Compound, Symmetry, Method, Bulk modulus [GPa]
BiCl2ScSe2, No. 8, rVV10, 25